Simulation summary

BaNiSn2 [Cmcm, #63] by DFT-r2SCAN -> min. optical phonon freq. at Γ (imag. as negative) 53.04 cm-1